DFT results

[r2SCAN] Al2SmC2 (space group P6_3/mmc): width of the clear window above the lowest plasmon = 0.16 eV, chroma C* = 5, lightness L* = 66, redness a* = -5, yellowness b* = 1, least plasma energy over polarisations = 0.72 eV
[r2SCAN] Nb3SrO8 (space group Amm2): width of the clear window above the lowest plasmon = 1.78 eV, width of the hyperbolic range of photon energy = 0.70 eV, chroma C* = 16, lightness L* = 31, redness a* = 1, yellowness b* = -16
[r2SCAN] Bi2PbBa4SbO12 (space group R-3): width of the clear window above the lowest plasmon = 0.91 eV, width of the hyperbolic range of photon energy = 0.00 eV, chroma C* = 28, lightness L* = 57, redness a* = -3, yellowness b* = 28
[r2SCAN] DyCa4O5 (space group R-3m): width of the clear window above the lowest plasmon = 3.14 eV, width of the hyperbolic range of photon energy = 0.95 eV, chroma C* = 48, lightness L* = 46, redness a* = 7, yellowness b* = 47
[r2SCAN] Ga4In6Sc2Bi4O21 (space group Cm): width of the clear window above the lowest plasmon = 0.20 eV, width of the hyperbolic range of photon energy = 0.91 eV, chroma C* = 17, lightness L* = 46, redness a* = -14, yellowness b* = -9
[r2SCAN] Bi3GaBa3PF2 (space group Pma2): width of the clear window above the lowest plasmon = 0.00 eV, width of the hyperbolic range of photon energy = 1.34 eV, chroma C* = 20, lightness L* = 60, redness a* = 19, yellowness b* = 4
[r2SCAN] Li16Cu5Al11 (space group P-4m2): width of the clear window above the lowest plasmon = 0.00 eV, width of the hyperbolic range of photon energy = 0.00 eV, chroma C* = 37, lightness L* = 65, redness a* = 36, yellowness b* = -9
[r2SCAN] TiScN2 (space group R-3m): width of the clear window above the lowest plasmon = 0.00 eV, width of the hyperbolic range of photon energy = 0.00 eV, chroma C* = 5, lightness L* = 51, redness a* = 5, yellowness b* = 1
[r2SCAN] SrNaS (space group P4/nmm): width of the clear window above the lowest plasmon = 0.00 eV, width of the hyperbolic range of photon energy = 0.88 eV, chroma C* = 5, lightness L* = 52, redness a* = 5, yellowness b* = 0.0
[r2SCAN] Y12CaLi3O12N4 (space group Im-3m): width of the clear window above the lowest plasmon = 1.73 eV, width of the hyperbolic range of photon energy = 0.00 eV, chroma C* = 93, lightness L* = 79, redness a* = -5, yellowness b* = 93
[r2SCAN] Zr4Hf8MgLi3N16 (space group C2/m): width of the clear window above the lowest plasmon = 0.39 eV, width of the hyperbolic range of photon energy = 0.00 eV, chroma C* = 20, lightness L* = 35, redness a* = 8, yellowness b* = -18
[r2SCAN] SbO2 (antimony tetroxide) (space group P4_2/mnm): width of the clear window above the lowest plasmon = 1.62 eV, width of the hyperbolic range of photon energy = 0.00 eV, chroma C* = 23, lightness L* = 25, redness a* = 13, yellowness b* = -18
[r2SCAN] Al3PtO6H2 (space group P-3m1): width of the clear window above the lowest plasmon = 5.33 eV, width of the hyperbolic range of photon energy = 1.17 eV, chroma C* = 9, lightness L* = 43, redness a* = 6, yellowness b* = -8
[r2SCAN] Sc3O4 (space group Fd-3m): width of the clear window above the lowest plasmon = 3.58 eV, width of the hyperbolic range of photon energy = 0.00 eV, chroma C* = 46, lightness L* = 23, redness a* = 46, yellowness b* = -1
[r²SCAN+rVV10] ScS (scandium monosulfide) (space group P6_3/mmc): width of the clear window above the lowest plasmon = 0.00 eV, width of the hyperbolic range of photon energy = 0.00 eV, chroma C* = 30, lightness L* = 73, redness a* = 3, yellowness b* = 30
[r²SCAN+rVV10] Y3CaTe3I2 (space group P3m1): width of the clear window above the lowest plasmon = 0.00 eV, width of the hyperbolic range of photon energy = 0.50 eV, chroma C* = 17, lightness L* = 34, redness a* = 15, yellowness b* = -7
[r2SCAN] Hf11Mg4N16 (space group I4/mmm): width of the clear window above the lowest plasmon = 0.32 eV, width of the hyperbolic range of photon energy = 0.23 eV, chroma C* = 11, lightness L* = 41, redness a* = 7, yellowness b* = -9
[r2SCAN] InGa2SnO6 (space group Pnnm): width of the clear window above the lowest plasmon = 0.00 eV, width of the hyperbolic range of photon energy = 0.75 eV, chroma C* = 39, lightness L* = 29, redness a* = 39, yellowness b* = 4
[r2SCAN] TiLiO2 (space group Pmmn): width of the clear window above the lowest plasmon = 0.26 eV, chroma C* = 37, lightness L* = 71, redness a* = 10, yellowness b* = 36, least plasma energy over polarisations = 0.33 eV
[r2SCAN] Sr2AlRhO6 (space group Fm-3m): width of the clear window above the lowest plasmon = 0.16 eV, chroma C* = 11, lightness L* = 39, redness a* = 9, yellowness b* = 5, least plasma energy over polarisations = 0.38 eV
[r²SCAN+rVV10] In5ZnO8 (space group F-43m): width of the clear window above the lowest plasmon = 2.84 eV, width of the hyperbolic range of photon energy = 0.00 eV, chroma C* = 19, lightness L* = 18, redness a* = -2, yellowness b* = -19
[r2SCAN] TaS2 (tantalum disulfide) (space group P6_3mc): width of the clear window above the lowest plasmon = 0.79 eV, width of the hyperbolic range of photon energy = 0.71 eV, chroma C* = 8, lightness L* = 55, redness a* = 3, yellowness b* = -8
[r2SCAN] Au3Cs2 (space group Immm): width of the clear window above the lowest plasmon = 0.07 eV, width of the hyperbolic range of photon energy = 0.52 eV, chroma C* = 10, lightness L* = 48, redness a* = -2, yellowness b* = -10
[r2SCAN] LuS2 (space group P4/nmm): width of the clear window above the lowest plasmon = 0.00 eV, width of the hyperbolic range of photon energy = 2.03 eV, chroma C* = 45, lightness L* = 74, redness a* = 5, yellowness b* = 44
[r2SCAN] W2Nb3Ti3O16 (space group C2): width of the clear window above the lowest plasmon = 0.00 eV, width of the hyperbolic range of photon energy = 0.11 eV, chroma C* = 12, lightness L* = 48, redness a* = 1, yellowness b* = -11
[r2SCAN] indium monotelluride-II: width of the clear window above the lowest plasmon = 0.08 eV, width of the hyperbolic range of photon energy = 0.00 eV, chroma C* = 14, lightness L* = 74, redness a* = -11, yellowness b* = -9
[r2SCAN] Al6Au2Pt (space group I4/mmm): width of the clear window above the lowest plasmon = 0.00 eV, width of the hyperbolic range of photon energy = 0.00 eV, chroma C* = 64, lightness L* = 88, redness a* = -4, yellowness b* = 64
[r2SCAN] Sr5La2Bi2MgAlO9 (space group Cmmm): width of the clear window above the lowest plasmon = 1.16 eV, width of the hyperbolic range of photon energy = 1.67 eV, chroma C* = 37, lightness L* = 41, redness a* = 37, yellowness b* = 2
[r2SCAN] Mg2LiSbP (space group Cmcm): width of the clear window above the lowest plasmon = 0.11 eV, width of the hyperbolic range of photon energy = 1.80 eV, chroma C* = 19, lightness L* = 58, redness a* = 19, yellowness b* = 3
[r2SCAN] TaMg3O2N2 (space group R-3m): width of the clear window above the lowest plasmon = 0.81 eV, width of the hyperbolic range of photon energy = 1.65 eV, chroma C* = 40, lightness L* = 38, redness a* = 37, yellowness b* = -15
[r2SCAN] Cu2AgLaCa2O6 (space group P4/mmm): width of the clear window above the lowest plasmon = 0.26 eV, width of the hyperbolic range of photon energy = 1.63 eV, chroma C* = 20, lightness L* = 42, redness a* = 18, yellowness b* = -9
[r²SCAN+rVV10] Cu7Li22Ge7Te4 (space group R3m): width of the clear window above the lowest plasmon = 0.29 eV, width of the hyperbolic range of photon energy = 0.03 eV, chroma C* = 33, lightness L* = 41, redness a* = 28, yellowness b* = -17